Zr2NbTe6 (C2/m) / DFT-r2SCAN / electronic DOS in a window of about ±0.2 eV centered on the Fermi energy 0.481 states/eV per atom